| formula | system | functional | remark | result |
|---|---|---|---|---|
| CoO adsorbed on the Co(0001) surface | - | rev-vdW-DF2 | this method missed its lab check | ΔE$_{ads}$ (negative for stable adsorption) -4.57 eV; reaction energy of formation from solid cobalt, gaseous H$_2$O and gaseous H$_2$ 0.96 eV |
| C$_6$H$_6$ adsorbed on the Mo(111) surface | - | rev-vdW-DF2 | this method missed its lab check | ΔE$_{ads}$ (negative for stable adsorption) -1.95 eV; formation energy with CH$_4$(g) and H$_2$(g) as reference states 4.41 eV |
| RuF₃/Al-terminated RuAl(100) with an F precoverage of 11.2 nm⁻² | in-plane cell area 1.07 nm² | rev-vdW-DF2 | this method missed its lab check on clean surfaces; the surface itself rearranges; the layer rearranges into a higher form than its reference, and a lower one may exist | ΔE$_{ads}$ (negative for stable adsorption) -3.79 eV |
| NH$_3$ on fluorinated α-Al$_2$O$_3$(0001) with 15.3 bridging F/nm² | non-dissociative adsorption, θ = 0.73 nm⁻² | HSE06-D3//r2SCAN+rVV10 | not checked against measurements | binding energy to the surface (negative if bound) -0.18 eV |